Computed values

- Ru(0001)-p(2×2)-O (θ = 1/4, hcp sites), surface O atom (bonded to 3 Ru, and to Al of the adsorbate; 0.1 Å above the adsorbate-free surface's top heavy atom) beside intact adsorbed AlMe2(OiPr), surface coverage 0.99 nm⁻²: r2SCAN+rVV10 shortest bond length O-Ru 2.06 Å, longest bond length O-Ru 2.11 Å, bond length O-Al (to the adsorbate) 1.86 Å